Computed values

r2SCAN with HSE06 band edges predicts that a vacancy on the As sublattice in orthorhombic Al5As3S3 [No. 25] (site 1c at 0.5 0 0.26) (remark: further charges may be stable) has a (+1/+3) transition level above the valence band of 0.04 eV, a (+1/+3) transition level below the conduction band of 2.27 eV, a (-1/+1) transition level above the valence band of 1.10 eV and a (-1/+1) transition level below the conduction band of 1.20 eV.
r2SCAN with HSE06 band edges predicts that P on Se's site in RhSbSe [P213] has a (-1/0) acceptor level above the valence band of 0.01 eV and a (-1/0) acceptor level below the conduction band of 1.18 eV.
DD-RSH-CAM gives a vacancy on the Ta sublattice in tetragonal TaYBa2O6 (remark: further charges may be stable) a (-1/+3) transition level above the valence band of 2.62 eV, a (-1/+3) transition level below the conduction band of 3.70 eV, a (-5/-1) transition level above the valence band of 2.98 eV and a (-5/-1) transition level below the conduction band of 3.34 eV.
r2SCAN+rVV10 with HSE06 band edges predicts that Se on Bi's site in orthorhombic BiSbSe3 [Pnma] has a (-1/+1) transition level above the valence band of 0.54 eV and a (-1/+1) transition level below the conduction band of 0.80 eV.
DFT (r2SCAN) predicts that B on Si's site next to C on N's site in Si2N2O [Cmc21] (remark: B_Si–C_N can rearrange into a lower defect) has a (-1/0) acceptor level above the valence band of 0.87 eV and a (-2/-1) double acceptor level above the valence band of 3.46 eV.
r2SCAN+rVV10 with HSE06 band edges gives a N-on-S substitution in monoclinic As2Se2S [No. 12] a (-1/0) acceptor level above the valence band of 0.00 eV and a (-1/0) acceptor level below the conduction band of 1.11 eV.
hybrid DFT (HSE06) predicts that a Si-on-Sb substitution paired with a Ga-on-Sb antisite in GaSb has a (-2/-1) double acceptor level above the valence band of 0.38 eV, a (-2/-1) double acceptor level below the conduction band of 0.38 eV, a (-3/-2) triple acceptor level above the valence band of 0.41 eV and a (-3/-2) triple acceptor level below the conduction band of 0.34 eV.
r2SCAN with HSE06 band edges predicts that Mg on Tm's site in TmAgSe2 [P212121] (remark: 4f levels left out) has a (-1/0) acceptor level above the valence band of 0.03 eV and a (-1/0) acceptor level below the conduction band of 2.02 eV.
hybrid DFT (HSE06) gives a Te-on-Bi substitution in cubic Bi4Au3Y3 [No. 220] a (0/+1) donor level above the valence band of 0.74 eV and a (0/+1) donor level below the conduction band of 0.00 eV.
r2SCAN with HSE06 band edges predicts that S vacancy in α-AgSbS2 [C2/c] (site 8f at 0.14 0.15 0.7) (remark: further charges may be stable) has a (0/+2) transition level above the valence band of 0.72 eV and a (0/+2) transition level below the conduction band of 1.40 eV.
r2SCAN with HSE06 band edges predicts that the N self-interstitial in tetragonal ZnCa2N2 [No. 139] has a (0/+1) donor level above the valence band of 0.42 eV, a (0/+1) donor level below the conduction band of 1.23 eV, a (-1/0) acceptor level above the valence band of 1.04 eV and a (-1/0) acceptor level below the conduction band of 0.61 eV.
r2SCAN with HSE06 band edges predicts that a Si-on-Al substitution in orthorhombic Al2MgS4 [No. 62] (site 4c at 0.41 0.25 0.91) (remark: further charges may be stable) has a (-1/+1) transition level above the valence band of 3.24 eV and a (-1/+1) transition level below the conduction band of 0.83 eV.
r2SCAN+rVV10 with HSE06 band edges predicts that a Eu-on-Pt substitution in 1T-PtS2 has a (-1/0) acceptor level above the valence band of 0.54 eV and a (-1/0) acceptor level below the conduction band of 0.68 eV.
hybrid DFT (HSE06) gives a P-on-Si substitution in cubic SiC2N4 [No. 224] (remark: The perfect crystal gains by a distortion that a defect or a carrier set off in another calculation, so it is probably unstable at 0 K, and these numbers are for the undistorted form) a (-1/+1) transition level above the valence band of 3.48 eV and a (-1/+1) transition level below the conduction band of 2.09 eV.
hybrid DFT (HSE06) gives a N-on-Se substitution in chalcopyrite GaAgSe2 [No. 122] a (-1/0) acceptor level above the valence band of 0.13 eV and a (-1/0) acceptor level below the conduction band of 1.31 eV.
hybrid DFT (HSE06) predicts that H in an interstitial position in monoclinic Sr5Ge2N6 [No. 15] has a (-1/+1) transition level above the valence band of 2.12 eV and a (-1/+1) transition level below the conduction band of 0.39 eV.